DFT results

YZn (100) grown on MoN (10-10)
functional: r2SCAN+rVV10
work of separation: 3.45 J/m²
shortest distance across: 2.27 Å
contact potential: -1.32 eV

Ir2Si (001) grown on Cu (100), fit 2
functional: r2SCAN+rVV10
work of separation: 3.50 J/m²
shortest distance across: 2.46 Å
contact potential: 0.401 eV